Relaxed structures from a DFT study of these cases:
- an O vacancy with added F near the interface of Al2O3 on GaN(0001)
- an O vacancy near the interface of Al2O3 on GaN(0001)

They can include metastable forms and reference structures, such as a clean host or a free molecule. Learned potentials proposed many of the starting structures, and made any amorphous part.

A periodic cell (Al52FGa75H4N75O78, net moment 1 μB), relaxed in r2SCAN:
285
Lattice="11.4785 0 0 -0.4415 11.47 0 -0.3313 -0.3754 23.6772" pbc="T T T"
N 7.86 5.496 0.033
N 0.794 10.084 0.033
N 8.738 2.458 0.107
N 2.524 4.004 0.059
N 10.951 4.783 0.132
N 6.962 8.554 0.149
N 6.537 0.171 0.224
N 0.334 1.687 0.183
N 4.749 6.263 0.17
N 1.683 7.059 0.247
N 3.903 9.36 0.189
N 10.043 7.833 0.289
N 9.156 10.892 0.281
Ga 5.158 1.482 0.667
Ga 2.157 2.195 0.692
Ga 7.351 3.738 0.676
Ga 4.309 4.463 0.743
Ga 2.544 10.625 0.744
Ga 8.296 0.732 0.849
Ga 10.472 3.004 0.772
Ga 1.228 5.239 0.798
Ga 9.572 6.004 0.807
Ga 6.556 6.75 0.774
Ga 3.479 7.569 0.821
Ga 0.342 8.354 0.833
Ga 5.668 9.828 0.826
Ga 10.968 11.337 0.797
Ga 8.683 9.086 0.885
N 5.184 1.441 2.655
N 2.11 2.201 2.662
N 10.497 2.969 2.718
N 7.392 3.728 2.67
N 4.306 4.486 2.704
N 1.227 5.261 2.738
N 6.529 6.785 2.73
N 2.539 10.62 2.705
N 10.952 11.373 2.737
N 8.283 0.692 2.773
N 9.608 6.014 2.752
N 3.435 7.559 2.754
N 0.351 8.327 2.766
N 8.72 9.089 2.806
N 5.648 9.854 2.758
Ga 3.43 0.937 3.334
Ga 5.637 3.213 3.33
Ga 6.504 0.184 3.366
Ga 0.353 1.697 3.353
Ga 8.721 2.483 3.371
Ga 2.549 3.973 3.355
Ga 10.939 4.747 3.381
Ga 7.836 5.496 3.363
Ga 4.762 6.267 3.355
Ga 1.671 7.04 3.392
Ga 10.055 7.802 3.391
Ga 6.953 8.566 3.405
Ga 3.869 9.354 3.367
Ga 0.794 10.109 3.398
Ga 9.174 10.884 3.393
N 6.514 0.176 5.315
N 3.423 0.933 5.294
N 0.344 1.692 5.31
N 8.732 2.466 5.328
N 5.641 3.219 5.292
N 2.541 3.977 5.314
N 10.938 4.744 5.334
N 7.843 5.511 5.315
N 4.759 6.281 5.31
N 1.662 7.036 5.341
N 10.057 7.803 5.344
N 6.96 8.582 5.348
N 3.868 9.35 5.317
N 0.78 10.1 5.344
N 9.175 10.878 5.339
Ga 5.185 1.443 5.945
Ga 4.314 4.493 5.927
Ga 3.434 7.56 5.942
Ga 11.38 -0.085 5.973
Ga 8.281 0.677 5.964
Ga 2.102 2.195 5.966
Ga 10.502 2.959 5.973
Ga 7.4 3.733 5.958
Ga 1.221 5.249 5.975
Ga 9.606 6.014 5.962
Ga 6.527 6.79 5.955
Ga 0.341 8.314 5.983
Ga 8.737 9.09 5.969
Ga 5.632 9.866 5.962
Ga 2.548 10.624 5.955
N -0.094 -0.095 7.927
N 8.282 0.663 7.922
N 5.174 1.446 7.895
N 2.093 2.189 7.933
N 10.506 2.949 7.937
N 7.404 3.735 7.914
N 4.312 4.505 7.877
N 9.6 6.009 7.918
N 6.539 6.811 7.905
N 3.43 7.565 7.895
N 8.752 9.09 7.923
N 5.629 9.88 7.915
N 2.54 10.622 7.904
N 1.211 5.243 7.95
N 0.344 8.305 7.954
Ga 8.729 2.445 8.542
Ga 5.627 3.223 8.513
Ga 2.568 3.969 8.534
Ga 4.768 6.293 8.492
Ga 1.69 7.028 8.542
Ga 6.97 8.614 8.527
Ga 3.861 9.354 8.535
Ga 6.503 0.201 8.569
Ga 3.426 0.92 8.566
Ga 0.335 1.664 8.607
Ga 10.901 4.74 8.579
Ga 7.836 5.522 8.567
Ga 10.04 7.78 8.555
Ga 0.79 10.108 8.555
Ga 9.184 10.876 8.577
N 4.781 6.317 10.421
N 6.469 0.257 10.53
N 3.404 0.904 10.526
N 8.729 2.442 10.485
N 5.62 3.238 10.453
N 2.599 3.962 10.503
N 7.811 5.527 10.541
N 10.048 7.747 10.539
N 6.983 8.668 10.469
N 3.85 9.363 10.479
N 0.802 10.062 10.53
N 9.206 10.88 10.532
N 0.323 1.621 10.604
N 10.87 4.734 10.568
N 1.706 7 10.563
Ga 1.216 5.184 11.019
Ga 0.347 8.267 10.982
Ga 2.108 2.181 11.132
Ga 10.463 2.913 11.135
Ga 7.385 3.709 11.051
Ga 4.373 4.554 11.068
Ga 6.509 6.869 11.085
Ga 3.495 7.583 11.1
Ga 8.764 9.114 11.11
Ga 5.619 9.927 11.078
Ga 8.268 0.665 11.191
Ga 5.113 1.521 11.193
Ga 2.543 10.598 11.2
Ga 9.534 6.004 11.289
Ga -0.527 11.267 11.297
H 8.314 0.597 12.727
O 7.305 3.324 12.876
O 4.824 4.791 12.909
O 1.123 4.88 12.861
O 6.587 7.394 12.856
O 3.889 7.513 12.908
O 5.305 10.024 12.893
O 4.655 1.997 13.001
O 1.845 2.281 12.977
O 9.099 8.955 12.952
O 10.405 2.932 13.097
O -0.267 10.651 13.103
O 2.533 10.778 13.083
O 9.067 6.149 13.164
F 0.358 7.601 13.274
Al 0.579 3.374 13.744
Al 8.141 7.67 13.69
Al 5.621 3.33 13.762
Al 5.297 8.418 13.819
Al 8.729 2.905 13.896
Al 4.098 6.066 13.914
Al 0.931 6.15 14.031
Al 4.122 10.915 13.986
Al 10.444 9.319 14.2
Al 3.019 2.305 14.348
Al 1.124 11.081 14.303
O 8.654 1.349 14.784
O 2.513 6.114 14.782
O -0.276 5.219 14.913
Al 9.378 5.75 14.94
O 6.963 8.648 14.866
O 5.564 0.498 15.009
O 4.159 3.59 14.99
O 4.27 9.441 15.001
O 5.096 6.872 15.086
O 9.647 7.685 15.119
O 0.442 0.733 15.206
O 3.121 0.659 15.162
O 6.665 2.996 15.236
O 8.956 4.048 15.169
O 0.64 9.533 15.203
O 1.482 3.049 15.267
O 9.383 10.326 15.285
Al 10.16 0.575 15.408
Al 7.03 1.203 15.616
O 7.55 5.984 15.677
Al 7.907 9.678 15.981
Al 6.499 7.341 16.147
Al 7.456 4.253 16.284
Al 4.517 0.852 16.51
Al 2.503 6.522 16.504
Al 0.717 2.034 16.617
O 7.213 11.121 16.598
Al 4.327 3.954 16.72
Al -0.107 5.184 16.703
Al 4.102 9.197 16.692
O 10.374 1.607 16.804
O 0.776 6.698 16.795
O 2.653 8.232 16.821
Al 0.94 8.912 16.859
O 9.752 5.871 16.971
Al 9.572 7.646 17.051
O 7.936 8.305 17.108
O 6.147 1.487 17.227
O 3.803 2.361 17.281
O 5.908 4.537 17.36
O 3.202 5.204 17.424
O 5.339 8.073 17.372
O 10.721 8.924 17.443
O 0.213 3.665 17.485
O 4.011 10.782 17.488
O 8.513 3.86 17.763
Al 9.512 2.473 18.033
Al 7.115 0.398 18.111
O 1.531 1.395 18.114
O 1.53 9.803 18.434
O 8.501 1.191 18.749
Al 9.054 5.389 18.71
Al 3.307 2.311 18.981
O 9.669 7.234 19.023
Al 5.073 7.686 19.083
Al 10.275 9.337 19.128
Al 1.55 -0.048 19.165
Al 5.886 4.641 19.195
O 5.912 10.816 19.29
O -0.624 11.05 19.291
Al 0.335 3.499 19.361
O 2.164 3.671 19.398
O 10.723 4.989 19.394
Al 2.927 5.326 19.387
O 4.644 6.016 19.41
O 1.656 6.644 19.427
O 3.744 8.822 19.426
O 8.687 10.147 19.365
Al 4.103 10.657 19.392
O 10.567 2.241 19.457
O 3.395 0.589 19.599
Al 1.938 8.45 19.646
Al 9.879 0.529 19.683
O 4.82 3.264 19.664
O 7.528 5.214 19.704
Al -0.213 6.682 19.835
O 6.504 8.107 19.943
Al 7.123 9.698 19.877
O 0.105 8.506 20.083
O 1.585 -0.302 21.119
O 6.738 2.085 21.327
O 0.524 3.642 21.295
O 3.039 5.157 21.303
O 3.976 10.617 21.335
O 9.338 0.647 21.408
O 3.404 2.281 21.539
O 5.8 4.773 21.525
O 2.038 8.633 21.467
Al 5.243 2.935 21.556
O 8.963 3.862 21.571
O 10.767 6.31 21.556
O 7.247 9.766 21.643
Al 3.156 0.453 21.679
Al 7.596 5.135 21.657
O 8.016 6.923 21.724
O 4.829 7.642 21.735
O 10.024 9.267 21.736
Al 2.232 3.646 21.841
Al 0.478 9.587 21.772
Al 8.346 2.14 21.904
Al 10.603 4.514 21.94
Al 6.631 8.076 21.895
Al 4.478 5.898 21.993
Al 3.659 8.997 22.017
Al 9.62 7.53 22.145
Al 8.771 10.489 22.143
H -0.024 1.289 22.839
H 6.243 -0.236 22.881
H 1.353 6.711 22.904
N 3.088 0.508 23.644
N 5.26 2.863 23.636

A periodic cell (Al52FGa75H4N75O78, charge +1), relaxed in r2SCAN:
285
Lattice="11.4785 0 0 -0.4415 11.47 0 -0.3313 -0.3754 23.6772" pbc="T T T"
N 7.854 5.499 0.038
N 0.789 10.087 0.034
N 8.736 2.459 0.111
N 2.522 4.013 0.067
N 10.946 4.788 0.127
N 6.534 0.175 0.227
N 0.332 1.69 0.187
N 4.739 6.268 0.168
N 6.956 8.556 0.15
N 3.895 9.365 0.188
N 1.677 7.065 0.255
N 10.036 7.835 0.302
N 9.15 10.89 0.289
Ga 5.155 1.486 0.669
Ga 2.153 2.202 0.693
Ga 7.351 3.74 0.676
Ga 4.306 4.471 0.749
Ga 2.539 10.631 0.742
Ga 10.47 3.01 0.77
Ga 1.22 5.245 0.799
Ga 9.568 6.005 0.808
Ga 6.548 6.752 0.772
Ga 3.473 7.574 0.822
Ga 0.336 8.359 0.838
Ga 5.662 9.831 0.821
Ga 10.964 11.34 0.796
Ga 8.294 0.735 0.851
Ga 8.675 9.086 0.891
N 5.184 1.448 2.658
N 2.11 2.209 2.664
N 10.5 2.977 2.72
N 7.394 3.734 2.674
N 4.305 4.494 2.71
N 1.226 5.268 2.743
N 6.528 6.79 2.731
N 2.538 10.628 2.707
N 10.954 11.379 2.739
N 8.285 0.698 2.776
N 9.61 6.019 2.757
N 3.435 7.566 2.759
N 0.352 8.334 2.773
N 8.72 9.094 2.812
N 5.647 9.859 2.758
Ga 3.43 0.945 3.333
Ga 5.638 3.22 3.329
Ga 6.505 0.19 3.361
Ga 0.354 1.705 3.352
Ga 8.725 2.49 3.368
Ga 2.548 3.981 3.356
Ga 10.941 4.753 3.383
Ga 7.837 5.503 3.36
Ga 4.762 6.275 3.356
Ga 1.671 7.047 3.394
Ga 10.056 7.806 3.391
Ga 6.952 8.572 3.402
Ga 3.869 9.362 3.364
Ga 0.794 10.117 3.399
Ga 9.177 10.89 3.391
N 6.519 0.185 5.312
N 3.425 0.945 5.294
N 0.35 1.702 5.312
N 8.742 2.475 5.326
N 5.644 3.23 5.292
N 2.542 3.988 5.316
N 10.945 4.752 5.34
N 7.85 5.52 5.314
N 4.763 6.291 5.313
N 1.666 7.045 5.348
N 10.065 7.809 5.348
N 6.966 8.589 5.346
N 3.871 9.359 5.317
N 0.785 10.109 5.348
N 9.184 10.885 5.339
Ga 5.188 1.452 5.938
Ga 7.407 3.741 5.948
Ga 4.315 4.502 5.926
Ga 6.534 6.798 5.95
Ga 3.44 7.571 5.942
Ga 11.387 -0.073 5.972
Ga 8.289 0.686 5.953
Ga 2.106 2.208 5.969
Ga 10.51 2.969 5.976
Ga 1.226 5.258 5.98
Ga 9.612 6.021 5.961
Ga 0.347 8.323 5.982
Ga 8.743 9.098 5.962
Ga 5.638 9.874 5.952
Ga 2.554 10.637 5.953
N -0.079 -0.079 7.929
N 8.299 0.673 7.908
N 5.182 1.454 7.886
N 2.1 2.21 7.936
N 10.522 2.962 7.943
N 7.416 3.744 7.9
N 4.313 4.515 7.876
N 9.612 6.015 7.92
N 6.551 6.817 7.899
N 3.441 7.578 7.899
N 8.765 9.098 7.919
N 5.64 9.884 7.903
N 2.551 10.641 7.903
N 1.221 5.258 7.957
N 0.355 8.317 7.962
Ga 6.519 0.208 8.542
Ga 8.739 2.456 8.531
Ga 5.638 3.235 8.494
Ga 4.782 6.301 8.488
Ga 1.703 7.037 8.539
Ga 10.046 7.787 8.544
Ga 6.981 8.621 8.515
Ga 3.873 9.372 8.528
Ga 0.804 10.127 8.546
Ga 3.431 0.943 8.568
Ga 0.351 1.68 8.619
Ga 2.572 3.985 8.556
Ga 10.916 4.752 8.592
Ga 7.845 5.526 8.56
Ga 9.197 10.887 8.569
N 5.634 3.251 10.421
N 4.795 6.325 10.416
N 6.499 0.254 10.489
N 3.405 0.938 10.524
N 8.74 2.455 10.469
N 2.596 3.995 10.529
N 7.825 5.534 10.53
N 10.065 7.752 10.537
N 7.004 8.673 10.455
N 3.863 9.389 10.472
N 0.82 10.079 10.526
N 9.227 10.889 10.522
N 0.348 1.639 10.619
N 10.894 4.748 10.578
N 1.72 7.029 10.566
Ga 0.359 8.289 10.907
Ga 7.39 3.715 11.048
Ga 10.47 2.922 11.133
Ga 4.39 4.555 11.057
Ga 1.228 5.227 11.092
Ga 6.528 6.876 11.08
Ga 3.519 7.606 11.084
Ga 8.78 9.126 11.105
Ga 5.644 9.936 11.058
Ga 8.284 0.677 11.17
Ga 5.157 1.516 11.151
Ga 2.126 2.217 11.195
Ga 2.562 10.633 11.196
Ga 9.545 6.002 11.287
Ga -0.512 11.287 11.293
H 8.335 0.602 12.704
O 6.627 7.415 12.842
O 4.801 1.866 12.94
O 7.301 3.322 12.864
O 4.839 4.746 12.899
O 1.091 5.033 12.92
O 3.957 7.537 12.871
O 9.146 8.96 12.938
O 5.355 10.041 12.877
O 1.814 2.415 13.037
O 10.365 2.942 13.068
O 9.05 6.139 13.142
O -0.236 10.671 13.087
O 2.552 10.835 13.08
F 0.331 7.666 13.438
Al 5.597 3.254 13.741
Al 8.179 7.688 13.683
Al 0.468 3.539 13.782
Al 5.333 8.436 13.81
Al 8.702 2.874 13.875
Al 4.168 6.08 13.856
Al 4.167 10.941 13.926
Al 10.505 9.313 14.176
Al 0.912 6.213 14.272
Al 1.134 11.164 14.298
Al 2.823 2.39 14.52
O 2.633 6.091 14.717
O 8.615 1.32 14.765
O -0.381 5.029 14.802
Al 9.322 5.697 14.909
O 6.991 8.659 14.86
O 5.511 0.483 15.048
O 4.123 3.534 14.987
O 4.258 9.448 14.967
O 5.144 6.888 15.054
O 9.648 7.637 15.102
O 3.016 0.73 15.213
O 0.389 0.79 15.172
O 6.617 2.971 15.238
O 8.895 4 15.171
O 0.674 9.642 15.218
O 9.414 10.296 15.284
Al 10.119 0.561 15.396
O 1.359 3.135 15.35
Al 6.994 1.188 15.625
O 7.561 5.964 15.713
Al 7.926 9.679 15.987
Al 6.522 7.346 16.14
Al 7.426 4.221 16.293
O 0.809 6.507 16.315
Al 2.558 6.509 16.427
Al 4.47 0.852 16.521
Al -0.125 5.036 16.588
O 7.215 11.119 16.599
Al 0.634 1.998 16.651
Al 4.322 3.94 16.713
Al 4.083 9.187 16.659
O 10.312 1.539 16.833
O 2.597 8.223 16.828
Al 0.991 9.118 16.869
O 9.815 5.836 16.974
Al 9.605 7.608 17.007
O 7.971 8.295 17.098
O 6.117 1.469 17.241
O 3.775 2.367 17.302
O 5.327 8.07 17.349
O 5.893 4.523 17.362
O 3.2 5.205 17.404
O 10.805 8.84 17.439
O 0.096 3.607 17.536
O 3.964 10.764 17.473
O 8.499 3.849 17.769
Al 7.101 0.39 18.117
O 1.482 1.375 18.113
Al 9.502 2.463 18.062
O 1.547 9.857 18.459
Al 9.053 5.371 18.709
O 8.471 1.188 18.779
Al 3.324 2.333 19.015
O 9.668 7.226 19.011
Al 5.06 7.684 19.067
Al 10.257 9.296 19.112
Al 1.519 -0.022 19.203
Al 5.877 4.647 19.197
O 1.605 6.644 19.326
O 8.668 10.121 19.338
O 5.884 10.794 19.275
O -0.645 11.014 19.288
Al 0.307 3.477 19.399
O 2.14 3.675 19.381
Al 2.901 5.332 19.357
O 4.623 6.016 19.398
O 3.723 8.806 19.412
Al 4.071 10.649 19.377
O 10.549 2.206 19.495
O 10.686 4.965 19.47
O 3.381 0.605 19.606
Al 1.919 8.447 19.633
Al 9.855 0.497 19.685
O 4.82 3.269 19.676
O 7.519 5.214 19.703
Al -0.238 6.674 19.844
O 6.489 8.094 19.935
Al 7.104 9.687 19.87
O 0.098 8.503 20.081
O 1.567 -0.292 21.13
O 6.728 2.082 21.342
O 0.52 3.627 21.313
O 3.008 5.181 21.287
O 3.952 10.612 21.325
O 9.32 0.628 21.414
O 3.395 2.295 21.538
O 5.785 4.78 21.529
O 2.025 8.62 21.457
Al 5.241 2.941 21.568
O 8.949 3.859 21.579
O 10.773 6.325 21.575
O 7.237 9.758 21.636
Al 3.149 0.459 21.678
Al 7.587 5.134 21.656
O 8.011 6.922 21.727
O 4.819 7.645 21.736
O 10.014 9.262 21.741
Al 0.465 9.583 21.768
Al 8.341 2.133 21.903
Al 2.225 3.66 21.852
Al 10.592 4.52 21.925
Al 6.621 8.07 21.892
Al 4.458 5.903 21.986
Al 3.645 8.994 22.013
Al 9.612 7.531 22.159
Al 8.757 10.479 22.151
H -0.024 1.294 22.843
H 6.241 -0.228 22.883
H 1.344 6.72 22.912
N 3.085 0.515 23.646
N 5.255 2.868 23.645

A periodic cell (Al52FGa75H4N75O78, net moment 1 μB), relaxed in r2SCAN:
285
Lattice="11.4785 0 0 -0.4415 11.47 0 -0.3313 -0.3754 23.6772" pbc="T T T"
N 7.854 5.494 0.035
N 0.788 10.084 0.026
N 8.737 2.454 0.105
N 2.523 4.008 0.07
N 10.946 4.784 0.119
N 6.955 8.552 0.144
N 6.534 0.172 0.219
N 0.332 1.687 0.179
N 4.74 6.263 0.158
N 1.678 7.062 0.246
N 3.896 9.363 0.181
N 10.036 7.831 0.296
N 9.147 10.884 0.283
Ga 5.154 1.481 0.668
Ga 2.153 2.196 0.693
Ga 7.352 3.735 0.674
Ga 4.307 4.469 0.748
Ga 2.538 10.627 0.737
Ga 8.294 0.732 0.846
Ga 10.471 3.007 0.764
Ga 1.218 5.243 0.795
Ga 9.57 6.001 0.803
Ga 6.547 6.748 0.768
Ga 3.475 7.571 0.815
Ga 0.336 8.355 0.83
Ga 5.663 9.829 0.816
Ga 10.962 11.337 0.788
Ga 8.675 9.081 0.887
N 5.186 1.449 2.653
N 2.113 2.21 2.659
N 10.502 2.977 2.711
N 7.396 3.734 2.668
N 4.309 4.495 2.705
N 1.228 5.269 2.734
N 9.612 6.019 2.747
N 6.53 6.791 2.723
N 3.439 7.567 2.748
N 5.65 9.862 2.75
N 2.541 10.63 2.697
N 10.955 11.382 2.728
N 8.286 0.699 2.769
N 0.355 8.336 2.761
N 8.722 9.095 2.804
Ga 3.432 0.946 3.332
Ga 5.64 3.222 3.33
Ga 6.508 0.191 3.361
Ga 0.356 1.706 3.35
Ga 8.729 2.491 3.366
Ga 2.55 3.983 3.354
Ga 10.943 4.754 3.38
Ga 7.84 5.505 3.357
Ga 4.764 6.277 3.356
Ga 1.675 7.049 3.388
Ga 10.059 7.807 3.385
Ga 6.954 8.573 3.4
Ga 3.872 9.363 3.36
Ga 0.796 10.119 3.392
Ga 9.179 10.891 3.386
N 6.523 0.191 5.308
N 3.43 0.953 5.288
N 0.355 1.71 5.305
N 8.747 2.481 5.319
N 5.648 3.236 5.288
N 2.548 3.994 5.308
N 10.949 4.758 5.328
N 7.855 5.526 5.305
N 4.768 6.297 5.306
N 1.673 7.05 5.331
N 10.069 7.815 5.331
N 6.971 8.595 5.337
N 3.876 9.366 5.306
N 0.791 10.119 5.332
N 9.188 10.893 5.327
Ga 5.192 1.459 5.941
Ga 7.412 3.749 5.947
Ga 4.318 4.51 5.929
Ga 6.539 6.804 5.949
Ga 3.443 7.578 5.942
Ga -0.086 -0.067 5.97
Ga 8.295 0.692 5.952
Ga 2.111 2.217 5.971
Ga 10.516 2.977 5.977
Ga 1.231 5.267 5.979
Ga 9.619 6.029 5.96
Ga 0.353 8.331 5.975
Ga 8.751 9.104 5.959
Ga 5.642 9.878 5.953
Ga 2.558 10.643 5.951
N -0.074 -0.065 7.915
N 8.305 0.684 7.903
N 5.187 1.466 7.884
N 2.108 2.225 7.933
N 10.528 2.973 7.938
N 7.422 3.756 7.893
N 4.316 4.528 7.875
N 1.226 5.269 7.941
N 9.623 6.026 7.906
N 6.559 6.828 7.892
N 3.448 7.591 7.886
N 0.365 8.331 7.923
N 8.776 9.11 7.903
N 5.648 9.893 7.899
N 2.561 10.653 7.89
Ga 6.524 0.217 8.54
Ga 8.745 2.468 8.529
Ga 5.644 3.249 8.495
Ga 4.785 6.318 8.489
Ga 6.998 8.631 8.512
Ga 3.875 9.382 8.528
Ga 3.433 0.952 8.572
Ga 0.36 1.689 8.618
Ga 2.571 4.005 8.565
Ga 10.928 4.768 8.59
Ga 7.859 5.54 8.556
Ga 1.697 7.061 8.554
Ga 10.075 7.802 8.556
Ga 0.809 10.125 8.552
Ga 9.207 10.895 8.563
N 5.644 3.267 10.418
N 4.814 6.341 10.413
N 7.02 8.688 10.449
N 6.508 0.264 10.485
N 3.415 0.961 10.526
N 8.744 2.469 10.465
N 2.599 4.014 10.54
N 7.836 5.542 10.52
N 1.739 7.036 10.517
N 10.072 7.767 10.497
N 3.872 9.404 10.473
N 0.832 10.119 10.483
N 9.236 10.904 10.516
N 0.357 1.668 10.614
N 10.906 4.763 10.573
Ga 7.399 3.733 11.048
Ga 5.655 9.94 11.043
Ga 5.167 1.531 11.146
Ga 10.476 2.945 11.122
Ga 4.396 4.574 11.052
Ga 1.234 5.273 11.102
Ga 6.547 6.891 11.072
Ga 3.507 7.611 11.074
Ga 8.819 9.122 11.088
Ga 8.296 0.685 11.16
Ga 2.132 2.239 11.204
Ga 0.387 8.321 11.172
Ga 2.55 10.646 11.187
Ga -0.044 -0.169 11.261
Ga 9.564 6.04 11.263
H 8.334 0.63 12.695
O 6.661 7.424 12.837
O 4.832 1.88 12.933
O 7.303 3.346 12.87
O 4.829 4.75 12.902
O 1.065 5.072 12.944
O 3.971 7.529 12.862
O 9.186 8.972 12.941
O 5.389 10.024 12.869
O 1.811 2.452 13.058
O 10.353 2.951 13.061
O 9.048 6.133 13.127
O -0.213 10.762 13.087
O 2.576 10.885 13.087
Al 5.599 3.267 13.738
Al 8.216 7.702 13.682
Al 0.441 3.557 13.784
Al 5.357 8.412 13.797
Al 8.7 2.867 13.868
Al 4.156 6.081 13.861
F 0.262 7.712 13.868
Al 4.198 10.903 13.896
Al 10.588 9.362 14.114
Al 1.595 -0.216 14.299
Al 0.903 6.18 14.361
Al 2.794 2.452 14.557
O 8.602 1.311 14.76
O 11.05 5.011 14.817
O 2.639 6.091 14.753
Al 9.275 5.679 14.895
O 6.993 8.653 14.867
O 4.26 9.425 14.949
O 5.48 0.465 15.042
O 4.118 3.564 15.002
O 5.16 6.882 15.038
O 0.358 0.87 15.136
O 9.526 7.562 15.141
O 6.594 2.953 15.248
O 8.875 3.976 15.186
O 2.968 0.804 15.254
O 0.704 9.78 15.265
O 9.445 10.273 15.269
Al 10.107 0.548 15.383
O 1.33 3.192 15.385
Al 6.974 1.169 15.611
O 7.529 5.919 15.768
Al 7.951 9.659 15.978
Al 6.522 7.336 16.139
Al 7.414 4.186 16.321
O 0.815 6.395 16.379
Al 4.442 0.845 16.512
Al 2.547 6.485 16.466
Al 0.608 1.978 16.649
Al -0.171 4.971 16.596
Al 4.064 9.165 16.637
O 7.224 11.104 16.578
Al 4.331 3.934 16.732
O 2.564 8.214 16.825
O 10.294 1.461 16.863
Al 0.989 9.17 16.877
O 9.802 5.807 17.033
Al 9.578 7.577 17.005
O 7.956 8.301 17.128
O 6.102 1.435 17.233
O 3.775 2.365 17.318
O 5.302 8.046 17.342
O 5.892 4.489 17.399
O 3.221 5.196 17.439
O 10.811 8.797 17.429
O 3.938 10.745 17.455
O 0.01 3.546 17.562
O 8.492 3.81 17.793
Al 7.105 0.367 18.099
O 1.464 1.359 18.11
Al 9.517 2.437 18.071
O 1.549 9.858 18.477
Al 9.05 5.343 18.721
O 8.46 1.167 18.788
Al 3.325 2.327 19.026
O 9.666 7.227 19.044
Al 5.053 7.67 19.062
Al 10.245 9.255 19.106
Al 1.503 -0.027 19.21
Al 5.875 4.635 19.222
O 1.607 6.63 19.342
O 8.662 10.101 19.337
O 5.874 10.768 19.251
O -0.653 10.98 19.288
Al 0.293 3.444 19.419
O 2.124 3.66 19.377
Al 2.898 5.315 19.366
O 4.622 6.007 19.428
O 3.718 8.792 19.412
Al 4.058 10.636 19.356
O 10.542 2.17 19.526
O 10.681 4.942 19.506
O 3.376 0.598 19.604
Al 1.916 8.435 19.634
Al 9.843 0.462 19.682
O 4.81 3.261 19.696
O 7.519 5.202 19.717
Al -0.236 6.661 19.85
O 6.483 8.075 19.931
Al 7.095 9.668 19.856
O 0.101 8.492 20.085
O 1.559 -0.293 21.131
O 6.724 2.072 21.345
O 0.52 3.602 21.325
O 3.003 5.162 21.291
O 3.95 10.605 21.315
O 9.31 0.609 21.413
O 3.388 2.283 21.54
O 5.786 4.77 21.53
O 2.025 8.618 21.457
Al 5.238 2.93 21.577
O 8.947 3.849 21.581
O 10.781 6.321 21.584
O 7.226 9.748 21.625
Al 3.147 0.449 21.673
Al 7.588 5.125 21.662
O 8.009 6.914 21.727
O 4.816 7.639 21.736
O 10.008 9.253 21.737
Al 0.46 9.576 21.761
Al 8.341 2.12 21.896
Al 2.222 3.645 21.861
Al 10.592 4.513 21.915
Al 6.618 8.061 21.887
Al 4.456 5.896 21.975
Al 3.645 8.991 22.008
Al 8.746 10.464 22.146
Al 9.611 7.523 22.153
H -0.021 1.294 22.834
H 6.24 -0.23 22.875
H 1.344 6.715 22.904
N 3.086 0.51 23.641
N 5.254 2.864 23.643
